DFT results

Formula; Symmetry; System; Functional; Remark; E_step per period along the step [meV]; Step line energy [meV/Å]
Co (cobalt metal); P63/mmc; step edge parallel to [1-210] (vicinal tilt toward (10-10)) between (10-11) terraces, (40-43) vicinal slab, no reconstruction, step height 1 layer, terrace width 17.0 Å, short first interlayer spacing on the terrace, lowest-energy step-edge termination (PBEsol), minimum coordination number 8 at Co; PBEsol; "the same calculation in r2SCAN+rVV10 missed its lab check; depends on the convention for the terraces' area, here their perpendicular projection"; 103; 42.1